{"compound": "NiFeV6", "space_group": "Pm-3", "method": "PBE", "energy of formation [eV per atom]": -0.17}
{"compound": "VZr6HfN8", "space_group": "P2/m", "method": "PBEsol", "net moment [μB per atom]": 0.07}